Computed values

At the r²SCAN level, the barium lanthanum scandium oxide BaLa2ScO5 in Immm, No. 71 shows a Ba 5p orbital occupancy per atom of 5.9, an E_F-referenced center of mass of the occupied Ba 5p partial DOS of -14.55 eV, a La 5d orbital occupancy per atom of 1.4, an E_F-referenced center of mass of the occupied La 5d partial DOS of -4.88 eV, a La 4f orbital occupancy per atom of 0.2 and an E_F-referenced center of mass of the occupied La 4f partial DOS of -4.23 eV. According to r²SCAN, Zn3GaB6PO12 in R3m has a B 2p orbital occupancy per atom of 1.1, an occupied B 2p band centre relative to the VBM of -6.77 eV, a P 3p orbital occupancy per atom of 4.5, an occupied P 3p band centre relative to the VBM of -1.15 eV, an O 2p orbital occupancy per atom of 5.0 and an occupied O 2p band centre relative to the VBM of -4.33 eV. According to r2SCAN+rVV10, Cs2CuSbBr6 in Fm-3m, No. 225 has a Sb 5p orbital occupancy per atom of 2.2, a Br 4p orbital occupancy per atom of 5.5 and an occupied Br 4p band centre relative to the VBM of -3.30 eV. At the r²SCAN level, the nickel zirconium nitride NiZr6N4 in Cmcm, No. 63 shows a Ni 3d orbital occupancy per atom of 8.8, an E_F-referenced center of mass of the occupied Ni 3d partial DOS of -2.45 eV, a Zr 4d orbital occupancy per atom of 2.7, an E_F-referenced center of mass of the occupied Zr 4d partial DOS of -3.11 eV, a N 2p orbital occupancy per atom of 4.1 and an E_F-referenced center of mass of the occupied N 2p partial DOS of -5.16 eV. At the r²SCAN level, ordered SrIn2.5Ga1.5 in P-4m2, No. 115 shows a Ga 4p orbital occupancy per atom of 2.3 and an E_F-referenced center of mass of the occupied Ga 4p partial DOS of -3.19 eV. According to r²SCAN, NbGa2Al intermetallic in I4/mmm, No. 139 has a Nb 4d orbital occupancy per atom of 4.7, an E_F-referenced center of mass of the occupied Nb 4d partial DOS of -2.55 eV, a Ga 4s orbital occupancy per atom of 0.9, an E_F-referenced center of mass of the occupied Ga 4s partial DOS of -7.38 eV, a Ga 4p orbital occupancy per atom of 2.2 and an E_F-referenced center of mass of the occupied Ga 4p partial DOS of -4.24 eV. According to r2SCAN+U, the barium lanthanum neptunium oxide Ba2LaNpO6 in P21/c, No. 14 has a Np 6d orbital occupancy per atom of 1.6, an occupied Np 6d band centre relative to the VBM of -3.77 eV, a Np 5f orbital occupancy per atom of 3.6, an occupied Np 5f band centre relative to the VBM of -1.67 eV, an O 2p orbital occupancy per atom of 4.8 and an occupied O 2p band centre relative to the VBM of -2.82 eV. At the r²SCAN level, the yttrium iridium palladium silicide Y2Ir3PdSi4 in P-4m2, No. 115 shows a Si 3p orbital occupancy per atom of 2.8 and an E_F-referenced center of mass of the occupied Si 3p partial DOS of -4.18 eV. According to r2SCAN+rVV10, the sodium scandium indium iodide NaScIn2I6 in R3, No. 146 has a Sc 3d orbital occupancy per atom of 1.6, an In 5s orbital occupancy per atom of 2.0, an occupied In 5s band centre relative to the VBM of -2.58 eV, an In 5p orbital occupancy per atom of 0.9, an I 5p orbital occupancy per atom of 5.4 and an occupied I 5p band centre relative to the VBM of -1.97 eV. At the r²SCAN level, Ti2V3Ru intermetallic in R-3m, No. 166 shows a Ti 3d orbital occupancy per atom of 2.8, an E_F-referenced center of mass of the occupied Ti 3d partial DOS of -1.03 eV, a V 3d orbital occupancy per atom of 4.0, an E_F-referenced center of mass of the occupied V 3d partial DOS of -1.35 eV, a Ru 4d orbital occupancy per atom of 7.3 and an E_F-referenced center of mass of the occupied Ru 4d partial DOS of -2.97 eV. At the r2SCAN+U level, WSi2O6 in C2/c, No. 15 shows a W 5d orbital occupancy per atom of 3.5, an occupied W 5d band centre relative to the VBM of -4.17 eV, a Si 3p orbital occupancy per atom of 0.9, an occupied Si 3p band centre relative to the VBM of -6.70 eV, an O 2p orbital occupancy per atom of 5.1 and an occupied O 2p band centre relative to the VBM of -5.02 eV. At the r2SCAN+rVV10 level, BaAu2InSe4 in I222 shows a Ba 5p orbital occupancy per atom of 6.0, an E_F-referenced center of mass of the occupied Ba 5p partial DOS of -12.52 eV, an Au 5d orbital occupancy per atom of 9.6, an E_F-referenced center of mass of the occupied Au 5d partial DOS of -3.59 eV, an In 5s orbital occupancy per atom of 1.0 and an E_F-referenced center of mass of the occupied In 5s partial DOS of -6.23 eV. According to r²SCAN, Nb3GeB in Cmcm has a Nb 4d orbital occupancy per atom of 4.2, an E_F-referenced center of mass of the occupied Nb 4d partial DOS of -2.54 eV, a Ge 4s orbital occupancy per atom of 1.3, an E_F-referenced center of mass of the occupied Ge 4s partial DOS of -9.47 eV, a Ge 4p orbital occupancy per atom of 2.9 and an E_F-referenced center of mass of the occupied Ge 4p partial DOS of -3.43 eV. At the r²SCAN level, the calcium rhodium zinc phosphide Ca2Rh5ZnP2 in P4/mbm, No. 127 shows a Rh 4d orbital occupancy per atom of 8.5, an E_F-referenced center of mass of the occupied Rh 4d partial DOS of -2.86 eV, a Zn 3d orbital occupancy per atom of 10, an E_F-referenced center of mass of the occupied Zn 3d partial DOS of -7.11 eV, a P 3p orbital occupancy per atom of 3.6 and an E_F-referenced center of mass of the occupied P 3p partial DOS of -5.59 eV. According to r2SCAN+rVV10, C9H17B10NO in P-1 has a C 2p orbital occupancy per atom of 2.7, an occupied C 2p band centre relative to the VBM of -4.94 eV, a H 1s orbital occupancy per atom of 0.8, an occupied H 1s band centre relative to the VBM of -4.45 eV, a B 2p orbital occupancy per atom of 2.2 and an occupied B 2p band centre relative to the VBM of -3.92 eV. According to r²SCAN, VAgAu6 intermetallic in P4/mmm, No. 123 has a V 3d orbital occupancy per atom of 3.8, an E_F-referenced center of mass of the occupied V 3d partial DOS of -1.23 eV, an Ag 4d orbital occupancy per atom of 9.9, an E_F-referenced center of mass of the occupied Ag 4d partial DOS of -4.52 eV, an Au 5d orbital occupancy per atom of 9.7 and an E_F-referenced center of mass of the occupied Au 5d partial DOS of -4.43 eV. At the r²SCAN level, Mn2Bi3 intermetallic in R-3c, No. 167 shows a Mn 3d orbital occupancy per atom of 5.5, an E_F-referenced center of mass of the occupied Mn 3d partial DOS of -3.21 eV, a Bi 6s orbital occupancy per atom of 1.9, an E_F-referenced center of mass of the occupied Bi 6s partial DOS of -10.96 eV, a Bi 6p orbital occupancy per atom of 3.5 and an E_F-referenced center of mass of the occupied Bi 6p partial DOS of -2.59 eV. At the r²SCAN level, the rubidium mercury zinc fluoride Rb3HgZn2F9 in P-3m1, No. 164 shows a F 2p orbital occupancy per atom of 5.8 and an occupied F 2p band centre relative to the VBM of -2.62 eV. At the r2SCAN+U level, Co3Cr3Sb2O16 in P1, No. 1 shows a Co 3d orbital occupancy per atom of 7.1, an occupied Co 3d band centre relative to the VBM of -2.79 eV, a Cr 3d orbital occupancy per atom of 3.9, an occupied Cr 3d band centre relative to the VBM of -3.10 eV, a Sb 5s orbital occupancy per atom of 0.7 and an occupied Sb 5s band centre relative to the VBM of -8.61 eV. According to r2SCAN+rVV10, SbSF in Pnma, No. 62 has a F 2p orbital occupancy per atom of 5.6 and an occupied F 2p band centre relative to the VBM of -4.24 eV. At the r²SCAN level, La5Co2Zn intermetallic in I4/mcm, No. 140 shows a La 5d orbital occupancy per atom of 2.4, an E_F-referenced center of mass of the occupied La 5d partial DOS of -1.46 eV, a La 4f orbital occupancy per atom of 0.2, an E_F-referenced center of mass of the occupied La 4f partial DOS of -1.02 eV, a Co 3d orbital occupancy per atom of 7.8 and an E_F-referenced center of mass of the occupied Co 3d partial DOS of -1.72 eV. At the r2SCAN+rVV10 level, the potassium copper gallium selenide K2CuGa3Se6 in C2/c, No. 15 shows a K 3p orbital occupancy per atom of 6.0, an occupied K 3p band centre relative to the VBM of -13.94 eV, a Cu 3d orbital occupancy per atom of 9.8, an occupied Cu 3d band centre relative to the VBM of -1.19 eV, a Ga 4s orbital occupancy per atom of 1.0 and an occupied Ga 4s band centre relative to the VBM of -7.41 eV. According to r²SCAN, Ca2MgAu4Sn3 intermetallic in P-4m2, No. 115 has an Au 5d orbital occupancy per atom of 9.7, an E_F-referenced center of mass of the occupied Au 5d partial DOS of -5.05 eV, a Sn 5s orbital occupancy per atom of 1.6, an E_F-referenced center of mass of the occupied Sn 5s partial DOS of -7.66 eV, a Sn 5p orbital occupancy per atom of 3.5 and an E_F-referenced center of mass of the occupied Sn 5p partial DOS of -3.02 eV. According to r2SCAN+rVV10, KAgPuTeSe2 in P21/m, No. 11 has a K 3p orbital occupancy per atom of 6.0, an E_F-referenced center of mass of the occupied K 3p partial DOS of -13.77 eV, an Ag 4d orbital occupancy per atom of 9.8, an E_F-referenced center of mass of the occupied Ag 4d partial DOS of -4.16 eV, a Pu 6d orbital occupancy per atom of 2.4 and a Pu 5f orbital occupancy per atom of 5.1.